DFT results

elementary step SiH4(ads) + F(ads) → SiH3(ads) + HF(ads) on tetragonal WSi2(112) (Si termination) precovered with 16.9 F nm⁻², slab area 1.24 × 10⁻¹⁴ cm² per cell by harmonic transition-state theory on RPBE//rev-vdW-DF2 (remark: the surface itself rearranges; the layer rearranges into a higher form than its reference, and a lower one may exist; the layer has a lower arrangement that the search missed; may include a further rebuilding of the surface) → log10 of the reverse rate constant in s⁻¹ at 300 °C, per site at unit coverages -5.9
SiH3Cl* → SiH2Cl* + H* on Ni/Si-terminated NiSi(111) with 1.9 Me-amd per nm², 1.54 nm² cell, Me-amd: N,N'-dimethylacetamidinate by harmonic transition-state theory on rev-vdW-DF2 (remark: this method missed its lab check on clean surfaces' barriers; the layer rearranges into a higher form than its reference, and a lower one may exist; the search may have missed a lower arrangement of the layer; the barrier may be too low, as DFT didn't follow the whole path; getting through the layer probably has a higher barrier) → log10 of the reverse rate constant in s⁻¹ at 300 °C, per site at unit coverages 2.5, log10 of the unblocked reaction probability per gas-surface encounter at 300 °C (no blocking by the layer) -0.5
the reaction SiH3CH3* → SiH2CH3* + H* on Co/Si-terminated CoSi(100) precovered with 8.5 Cl per nm², 1.17 nm² cell by harmonic transition-state theory on r2SCAN+rVV10//rev-vdW-DF2 (remark: the same calculation in rev-vdW-DF2 missed its lab check on clean surfaces' barriers; the surface itself rearranges; the layer rearranges into a higher form than its reference, and a lower one may exist; the energy of spin polarization is rev-vdW-DF2's; the slab's lower magnetic state isn't used) → log10 of the reverse rate constant in s⁻¹ at 300 °C, per site at unit coverages 6.4
reaction Ir(hfac)(CO)* → Ir(hfac)* + CO* on Ir(100), hfac: hexafluoroacetylacetonate by harmonic transition-state theory on RPBE//rev-vdW-DF2 (remark: the barrier may be far too high, as the path may not begin at the reactant's lowest pose) → log10 of the reverse rate constant in s⁻¹ at 300 °C, per site at unit coverages 10.1
the reaction SiH3CH3* → SiH2CH3* + H* on Si-terminated CoSi2(111) precovered with 0.7 iPr-dad per nm², 1.49 nm² cell, iPr-dad: 1,4-diisopropyl-1,4-diazabutadiene by harmonic transition-state theory on RPBE//rev-vdW-DF2 (remark: DFT didn't follow the whole path; an earlier saddle may be higher) → log10 of the reverse rate constant in s⁻¹ at 300 °C, per site at unit coverages 4.7
surface step HI* + F* → HF* + I* on an Rh(111) slab carrying 11.9 preadsorbed F atoms per nm², slab area 1.01 × 10⁻¹⁴ cm² per cell by harmonic transition-state theory on rev-vdW-DF2 (remark: this method missed its lab check on clean surfaces' barriers; an adsorbed state may be short-lived; the path may rise further; only an estimate, as no saddle converged) → log10 of the reverse rate constant in s⁻¹ at 300 °C, per site at unit coverages -10.7
reaction H2O* + O* → 2 OH* on Si-terminated NbSi2(10-12) precovered with 13.7 O per nm², slab area 1.53 × 10⁻¹⁴ cm² per cell by harmonic transition-state theory on rev-vdW-DF2 (remark: this method missed its lab check on clean surfaces' barriers; the surface itself rearranges; the layer has a lower arrangement that the search missed; the layer rearranges into a higher form than its reference, and a lower one may exist; may include a further rebuilding of the surface; the barrier may be too low, as DFT didn't follow the whole path) → log10 of the reverse rate constant in s⁻¹ at 300 °C, per site at unit coverages -12.7
the reaction Rh(C2H4)2(Cp)* → Rh(cyclo[CCHCHCHCH])(C2H4)2* + H* on Si-terminated MnP-type RhSi(011) (axes b < a < c) by harmonic transition-state theory on optB88-vdW//rev-vdW-DF2 (remark: the same calculation in rev-vdW-DF2 missed its lab check on barriers; an adsorbate's ring lies on the surface, and has nearly left its metal) → log10 of the reverse rate constant in s⁻¹ at 300 °C, per site at unit coverages -1.1
iodine-assisted abstraction N2H4* + I* → NH2NH* + HI* on Mo(110) precovered with 5.3 I per nm², slab area 1.12 × 10⁻¹⁴ cm² per cell by harmonic transition-state theory on optB88-vdW//rev-vdW-DF2 (remark: the same calculation in rev-vdW-DF2 missed its lab check on clean surfaces' barriers; the barrier may be too high, as the path starts above the reactants' lowest state) → log10 of the reverse rate constant in s⁻¹ at 300 °C, per site at unit coverages 5.4
the reaction SiH2Cl2* → SiHCl2* + H* on Ni-terminated δ-Ni2Si(100) (axes b < a < c) precovered with 13.4 Si per nm², 1.05 nm² cell by harmonic transition-state theory on RPBE//rev-vdW-DF2 (remark: the surface itself rearranges) → log10 of the reverse rate constant in s⁻¹ at 300 °C, per site at unit coverages -4.4, base-10 logarithm of the reactive sticking coefficient at 300 °C -11.5
reaction Si2H6* → 2 SiH3* on Ru/Si-terminated CsCl-type RuSi(110) precovered with 2.1 tmm per nm², 0.97 nm² cell, tmm: trimethylenemethane by harmonic transition-state theory on RPBE//rev-vdW-DF2 → log10 of the reverse rate constant in s⁻¹ at 300 °C, per site at unit coverages 0.2, log10 of the unblocked reaction probability per gas-surface encounter at 300 °C (no blocking by the layer) -1.3
AlH2(N(CH3)3)* → AlH2* + N(CH3)3* on the Pt(111) surface by harmonic transition-state theory on r2SCAN+rVV10//rev-vdW-DF2 (remark: the same calculation in rev-vdW-DF2 missed its lab check on barriers; a bond is so stretched that an adsorbate may be little more than its pieces; the path may rise further; only an estimate, as no saddle converged; further bonds break past the saddle) → log10 of the reverse rate constant in s⁻¹ at 300 °C, per site at unit coverages -20.0
CH2* dissociation to CH* + H* over Si-precovered, Si-terminated TaSi2(10-12) (15.7 adatoms/nm²), slab area 1.53 × 10⁻¹⁴ cm² per cell by harmonic transition-state theory on r2SCAN+rVV10//rev-vdW-DF2 (remark: the same calculation in rev-vdW-DF2 missed its lab check on clean surfaces' barriers; the surface itself rearranges; the layer rearranges into a higher form than its reference, and a lower one may exist; an adsorbed state may be short-lived; the layer has a lower arrangement that the search missed; the barrier may be too high, as the path starts above the reactants' lowest state; the layer is metastable; only an estimate, as no saddle converged) → log10 of the reverse rate constant in s⁻¹ at 300 °C, per site at unit coverages -0.6
Langmuir–Hinshelwood step Zn(C2H5)2* + WOF4* → Zn(C2H5)2F* + WOF3* on W(110) by harmonic transition-state theory on r2SCAN+rVV10//rev-vdW-DF2 (remark: the same calculation in rev-vdW-DF2 missed its lab check on barriers; an adsorbate has partly split; only an estimate, as no saddle converged; further bonds break past the saddle) → log10 of the reverse rate constant in s⁻¹ at 300 °C, per site at unit coverages -13.0
dissociation of Ru(cyclo[CCHCHCHCH])* into Ru* and cyclo[CCHCHCHCH]* on the Al/Ru-terminated RuAl(110) surface by harmonic transition-state theory on r2SCAN+rVV10//rev-vdW-DF2 (remark: the same calculation in rev-vdW-DF2 missed its lab check on barriers; no saddle, and the path may rise further; the slab's lower magnetic state isn't used) → log10 of the reverse rate constant in s⁻¹ at 300 °C, per site at unit coverages 6.7
the reaction Mo((CH3)3CN)(N(CH3)2)2* → Mo((CH3)3CN)(N(CH3)2)* + N(CH3)2* on Si-terminated Mo5Si3(110) by harmonic transition-state theory on RPBE//rev-vdW-DF2 (remark: a ligand is bound by another atom than usual; the barrier may be too low, as DFT didn't follow the whole path) → log10 of the reverse rate constant in s⁻¹ at 300 °C, per site at unit coverages 4.1
Si2H6* → SiH3SiH2* + H* on Si-terminated TiSi(210) (b < c < a) by harmonic transition-state theory on r2SCAN+rVV10//rev-vdW-DF2 (remark: the same calculation in rev-vdW-DF2 missed its lab check on barriers; the barrier may be far too high, as the path may not begin at the reactant's lowest pose; no saddle, as the path falls straight to the products) → log10 of the reverse rate constant in s⁻¹ at 300 °C, per site at unit coverages 7.2
elementary step Si2H6(ads) + I(ads) → SiH3SiH2(ads) + HI(ads) on Si-terminated Mo3Si(110) at a precoverage of 5.9 I nm⁻², slab area 1.35 × 10⁻¹⁴ cm² per cell by harmonic transition-state theory on r2SCAN+rVV10//rev-vdW-DF2 (remark: the same calculation in rev-vdW-DF2 missed its lab check on clean surfaces' barriers; the barrier may be too high, as the path starts above the reactants' lowest state; the layer rearranges into a higher form than its reference, and a lower one may exist) → log10 of the reverse rate constant in s⁻¹ at 300 °C, per site at unit coverages 0.3
reaction Al(EtCp)(CH3)* → Al(EtCp)* + CH3* on Al-terminated Ni2Al3(10-11) by harmonic transition-state theory on rev-vdW-DF2 (remark: this method missed its lab check on barriers; the barrier may be too low, as DFT didn't follow the whole path) → log10 of the reverse rate constant in s⁻¹ at 300 °C, per site at unit coverages 5.7
elementary step SiCl4* → SiCl3* + Cl* on the P-precovered (10.2 per nm²) Si-terminated IrSi(011) surface, axes b < a < c, slab area 1.57 × 10⁻¹⁴ cm² per cell by harmonic transition-state theory on RPBE//rev-vdW-DF2 (remark: the surface itself rearranges; the layer rearranges into a higher form than its reference, and a lower one may exist; an adsorbed state may be short-lived; DFT didn't follow the whole path) → log10 of the reverse rate constant in s⁻¹ at 300 °C, per site at unit coverages 8.1
CH3C* dissociating to CH2C* + H* on Al/Cu-terminated θ-CuAl2(101) by harmonic transition-state theory on optB88-vdW//rev-vdW-DF2 (remark: the same calculation in rev-vdW-DF2 missed its lab check on barriers; the surface itself rearranges) → log10 of the reverse rate constant in s⁻¹ at 300 °C, per site at unit coverages 4.4
the reaction NH* → H* + N* on Al/Ni-terminated NiAl(110) precovered with 7.5 Al(CH3) per nm², 0.94 nm² cell by harmonic transition-state theory on RPBE//rev-vdW-DF2 (remark: the barrier may be too high, as the path starts above the reactants' lowest state; the surface itself rearranges; the layer rearranges into a higher form than its reference, and a lower one may exist) → log10 of the reverse rate constant in s⁻¹ at 300 °C, per site at unit coverages -3.9
reaction Ti(CH3NCH2)(N(CH3)2)2(Cp)* → Ti(N(CH3)2)2(Cp)* + CH3NCH2* on Si/Ti-terminated C54-TiSi2(131) (axes a < b < c) by harmonic transition-state theory on rev-vdW-DF2 (remark: this method missed its lab check on barriers; the barrier may be too low, as DFT didn't follow the whole path; an earlier saddle may be higher) → log10 of the reverse rate constant in s⁻¹ at 300 °C, per site at unit coverages -4.4
the reaction Si3H8* + Br* → SiH3SiH2SiH2* + HBr* on Sc/Si-terminated ScSi(010) (axes c < a < b) by harmonic transition-state theory on optB88-vdW//rev-vdW-DF2 (remark: the same calculation in rev-vdW-DF2 missed its lab check on barriers; an adsorbate has partly split; no saddle, and the path may rise further) → log10 of the reverse rate constant in s⁻¹ at 300 °C, per site at unit coverages 8.6